First-principles data

* In7As2Bi5 [R3m]: r2SCAN+D3(BJ)-ATM density of states within about 0.4 eV of the Fermi energy 0.093 states/eV per atom
* NiSe [R-3m]: HSEsol computed band gap E$_g$ 0.00 eV
* Cs3RbCu2P2 [Pm]: DFT-PBEsol ΔE$_f$ -0.29 eV/atom
* trigonal Sn$_2$PtSe$_6$ [P$\bar{3}$1m], (0001) plane strained biaxially by +1.5%, remaining dimensions unchanged: hybrid DFT (HSE06) computed minimum direct band gap 1.664 eV